DFT results

compound & symmetry & system & theory & remark & result \\
\hline
hydroxylated α-cristobalite SiO$_2$(101) (4.9 OH/nm², single silanols) & - & etch step (*O)3Si(CF3) + HF(g) + H2O(g) → (*O)2SiF(CF3) + *OH + H2O(g) (HF breaking the Si-O back bond, with H2O as the proton's relay), 1.63 nm² cell & r2SCAN+rVV10 & the saddle may be that of another motion & Si-F distance at the transition state (a bond that the reaction forms) 1.58 Å; O-H distance at the transition state (a bond that the reaction forms, shorter of two) 0.96 Å; O-H distance at the transition state (a bond that the reaction forms, longer of two) 0.96 Å; F-H distance at the transition state (a bond that the reaction breaks) 4.20 Å; O-H distance at the transition state (a bond that the reaction breaks) 2.25 Å; Si-O distance at the transition state (a bond that the reaction breaks) 3.01 Å \\
InGaZnO$_4$ & P2/m, #10 & nitrogen-for-oxygen substitution adjacent to a nitrogen-for-oxygen substitution, Ga and Zn ordered in rows, charge +3, spin 1/2, on the O site with 2 Ga and 2 Zn at a mean 1.99 Å and the O site with 1 Ga and 3 In at a mean 2.15 Å, about Cs symmetry, nucleus: O with 1 Zn at 1.94 Å and 3 In at 2.14 to 2.30 Å, 2.76 Å from the atom with the most spin, mean of 2 alike & HSE06 & - & isotropic ¹⁷O hyperfine coupling a -0.41 MHz; axial ¹⁷O hyperfine coupling b (A∥ = a + 2b) -3.23 MHz; quadrupole coupling eQVzz/h of ¹⁷O 1.53 MHz; field-gradient asymmetry η 0.79; net spin on the atom (in its Voronoi cell) 0.018 electrons; net p spin on the atom (in its PAW sphere) 0.015 electrons \\
pristine (100) surface of TiN & - & reaction InMe3 → C3H8In* + H* (by C-H scission, with the H going to the surface's N; InMe3 = trimethylindium), 1.16 nm² cell & r2SCAN+rVV10 & this method missed its lab check on barriers & activation barrier (from the adsorbed state) 1.29 eV; transition-state energy (relative to the separated reactants) -0.19 eV \\
NiSi & Pnma, #62 & manganese diffusing interstitially, axes b < a < c & r2SCAN & - & Bader charge of Mn (at the transition state) -0.04 e; magnetic moment of Mn (at the transition state) 2.06 μB; relaxation volume (at the transition state) 18.9 Å³; shortest Mn-Si distance (at the transition state) 2.18 Å; shortest Mn-Ni distance (at the transition state) 2.38 Å \\
Si & - & vacancy adjacent to a substitutional germanium atom, charge -1, spin 3/2, about C3v symmetry, nucleus: Si with 3 Si at 2.35 to 2.37 Å and 1 Ge at 2.44 Å, 4.37 Å from the atom with the most spin, mean of 3 alike & HSE06 & the ground state is unsure & net spin on the atom (in its Voronoi cell) 0.067 electrons; net s spin on the atom (in its PAW sphere) 0.005 electrons; net p spin on the atom (in its PAW sphere) 0.020 electrons; net d spin on the atom (in its PAW sphere) 0.002 electrons \\
AlBr$_3$ on the Al-terminated (110) surface of Al$_3$Ti & - & - & detailed balance with unit sticking on rev-vdW-DF2 & this method missed its lab check on binding energies & log10 of the desorption rate constant in s⁻¹ (200 °C) -5.9; log10 of the desorption rate constant in s⁻¹ (300 °C) -2.0; log10 of the desorption rate constant in s⁻¹ (400 °C) 0.7 \\
HI* → H* + I* dissociation on Si-terminated RhSi(011) (MnP type, axes b < a < c) & - & - & rev-vdW-DF2 & this method missed its lab check; the saddle is mainly another motion than the bond's breaking & activation barrier from the adsorbed reactant 0.19 eV; energy of the transition state relative to the gas-phase reactant -0.28 eV \\
In-substituted wurtzite GaN (16.7% cation-site substitution) & - & stress-free, one quasi-random Ga40In8N48 cell & r2SCAN+rVV10 & not checked against measurements & static permittivity perpendicular to c (at fixed strain) 10.10; static permittivity along c (at fixed strain) 11.20 \\
adlayer of cymene on Ru(0001) & - & 1.59 nm² cell, cymene: p-cymene & RPBE//rev-vdW-DF2 & not checked against measurements & mean adsorption energy per adsorbate (negative if bound) (0.6 per nm²) -0.12 eV; mean adsorption energy per adsorbate (negative if bound) (1.3 per nm²) 0.13 eV; mean adsorption energy per adsorbate (negative if bound) (1.9 per nm²) 0.39 eV \\
otherwise H-covered 4H-SiC(11-20) & - & reaction SiHCl(g) → SiHCl* (addition to dangling bonds; the Si atom bridges the two sites) at two bonded surface atoms (bare Si and bare C), 1.07 nm² cell & r2SCAN+rVV10 & not checked against measurements & reaction energy (from the separated reactants to the product) -2.98 eV \\
amorphous multicomponent oxide with In, Ga and Zn cations in a mole ratio of 3:1:2 & - & In atom (neighbours O at 2.05, 2.15, 2.21 and 2.50 Å; H at 1.78 Å; nearest metal Zn at 3.31 Å; 1.78 Å from the defect) at an O vacancy holding one H (charge +1; as H on metal; the missing O was bonded to 2 In and 1 Ga; nearest metals In at 2.0 Å, In at 2.4 Å, Ga at 2.4 Å, Ga at 3.2 Å and Zn at 3.5 Å) & LAK ΔSCF on r2SCAN geometries & not checked against measurements; a learned potential made the glass; without the cell's charged background, about 0.2 eV higher per unit of positive charge & core-level In 3d binding-energy shift (relative to its element's mean in the defect-free film) 0.13 eV \\
Al & Fm-3m & Si-H pair (Si on Al's site and interstitial H), 108-site supercell, 1.91 Å apart, sharing no host neighbours, H beside 3 Al & r2SCAN & - & shortest H-Al distance 1.86 Å \\